First-principles data

With r²SCAN, we obtain for an O atom (bonded to 4 In at 2.13 to 2.45 Å) in amorphous indium-gallium oxide (2:1 In:Ga) (quenched sample no. 7, free of defects) (remark: such values missed their lab check; a learned potential made the glass) a nuclear quadrupole coupling constant C_Q of ¹⁷O of 1.53 MHz and a η (EFG) of 0.39.
Calculations on an O atom (bonded to 1 In and 2 Ga; 3.14 Å from the defect) at interstitial H (charge -1; as H on metal; nearest metals In at 1.9 Å, In at 2.0 Å, Ga at 3.0 Å, Ga at 3.2 Å and In at 3.4 Å) in amorphous mixed oxide of indium, gallium and zinc in the atomic proportions 2:3:1 with r²SCAN (remark: such values missed their lab check; a learned potential made the glass; the structure isn't a minimum in HSE06; usually not the lowest form at this charge) yield a nuclear quadrupole coupling constant C_Q of ¹⁷O of 5.43 MHz and a η (EFG) of 0.20.
With r²SCAN, we obtain for an O atom (bonded to 1 In and 3 Zn at 1.88 to 2.13 Å) in amorphous In-Zn oxide (In:Zn = 1:1) (defect-free, quenched sample 7) (remark: such values missed their lab check; a learned potential made the glass) a nuclear quadrupole coupling constant C_Q of ¹⁷O of -1.86 MHz and a η (EFG) of 0.23.
With LAK on r2SCAN geometries, we obtain for an O atom (bonded to 4 In; to 3 In without the defect; 3.95 Å from the defect) at interstitial H (charge -1; as a hydroxyl; nearest metals In at 2.4 Å, In at 2.7 Å, In at 2.7 Å, In at 3.0 Å and Ga at 3.2 Å) in amorphous mixed oxide of indium, gallium and zinc in the atomic proportions 3:1:1 (remark: such values missed their lab check; a learned potential made the glass; the structure isn't a minimum in HSE06; it may ionize in a larger cell; metals trap two of the electrons, and in HSE06 such forms are almost never as stable as charge +1; the sign means little, as η is near 1) a nuclear quadrupole coupling constant C_Q of ¹⁷O of 2.79 MHz.
With LAK on r2SCAN geometries, we obtain for an O atom (bonded to 1 In, 2 Ga and 1 Zn; 3.05 Å from the defect) at an O vacancy holding one H (charge +1; as H on metal; the missing O was bonded to 1 In and 3 Ga; nearest metals Ga at 1.9 Å, Ga at 2.1 Å, Ga at 2.5 Å, In at 2.5 Å and Ga at 3.2 Å) in amorphous mixed oxide of indium, gallium and zinc in the atomic proportions 1:4:1 (remark: such values missed their lab check; a learned potential made the glass) a nuclear quadrupole coupling constant C_Q of ¹⁷O of 2.73 MHz.
Calculations on an O atom (of a hydroxyl; neighbours In at 2.18 Å (which has 6 O), In at 2.19 Å (6 O); H at 0.967 Å; 0.97 Å from the defect) at an O vacancy holding two H (charge +2; as one H on metal and a hydroxyl; the missing O was bonded to 2 In and 2 Zn; nearest metals Zn at 1.9 Å, In at 2.4 Å, Zn at 2.7 Å, In at 2.7 Å and Zn at 3.1 Å) in amorphous indium-zinc oxide (1:2 In:Zn) with r²SCAN (remark: such values missed their lab check; a learned potential made the glass) yield a nuclear quadrupole coupling constant C_Q of ¹⁷O of -6.52 MHz and a η (EFG) of 0.66.
Calculations on an O atom (bonded to 4 In at 2.05 to 2.30 Å) in amorphous indium-zinc oxide (2:1 In:Zn) (quenched sample no. 3, free of defects) with r²SCAN (remark: such values missed their lab check; a learned potential made the glass) yield a nuclear quadrupole coupling constant C_Q of ¹⁷O of -3.89 MHz and a η (EFG) of 0.74.
With r²SCAN, we obtain for an O atom (bonded to 2 In and 2 Zn; 2.89 Å from the defect) at interstitial H (charge +1; as a hydroxyl; nearest metals Zn at 2.4 Å, Zn at 2.4 Å, In at 2.6 Å, Ga at 2.7 Å and In at 2.9 Å) in amorphous mixed oxide of indium, gallium and zinc in the atomic proportions 5:1:6 (remark: such values missed their lab check; a learned potential made the glass) a nuclear quadrupole coupling constant C_Q of ¹⁷O of 3.22 MHz and a η (EFG) of 0.86.
With HSE06 on r2SCAN geometries, we obtain for an O atom (bonded to 3 Ga; 2.62 Å from the defect) at an O vacancy holding two H (charge 0; as two H on metals; the missing O was bonded to 3 Ga; nearest metals Ga at 1.7 Å, Ga at 2.1 Å, Ga at 2.9 Å, Ga at 3.2 Å and Ga at 3.5 Å) in amorphous Ga2O3 (remark: such values missed their lab check; a learned potential made the glass) a nuclear quadrupole coupling constant C_Q of ¹⁷O of 5.61 MHz.
Calculations on an O atom (bonded to 2 In and 1 Ga; 2.75 Å from the defect) at an O vacancy holding one H (charge +1; as H on metal; the missing O was bonded to 3 In and 1 Ga; nearest metals In at 2.0 Å, In at 2.1 Å, Ga at 2.4 Å, In at 2.6 Å and In at 3.8 Å) in amorphous indium-gallium oxide (1:1 In:Ga) with LAK on r2SCAN geometries (remark: such values missed their lab check; a learned potential made the glass) yield a nuclear quadrupole coupling constant C_Q of ¹⁷O of 4.56 MHz.
Calculations on an O atom (bonded to 4 In; 2.85 Å from the defect) at an O vacancy holding one H (charge +1; as H on metal; the missing O was bonded to 3 In and 1 Ga; nearest metals In at 2.0 Å, In at 2.4 Å, Ga at 2.5 Å, In at 2.6 Å and In at 2.8 Å) in amorphous indium-gallium oxide (3:1 In:Ga) with HSE06 on r2SCAN geometries (remark: such values missed their lab check; a learned potential made the glass; includes a lasting rearrangement of the glass) yield a nuclear quadrupole coupling constant C_Q of ¹⁷O of 3.82 MHz.
Calculations on an O atom (bonded to 2 In and 1 Ga; to 2 In and 2 Ga without the defect; 2.24 Å from the defect) at an O vacancy (charge +2; the missing O was bonded to 2 In and 2 Ga; nearest metals Ga at 2.3 Å, In at 2.4 Å, Ga at 2.4 Å, In at 2.4 Å and Ga at 3.3 Å) in amorphous indium-gallium oxide (1:2 In:Ga) with LAK on r2SCAN geometries (remark: such values missed their lab check; a learned potential made the glass) yield a nuclear quadrupole coupling constant C_Q of ¹⁷O of 4.16 MHz.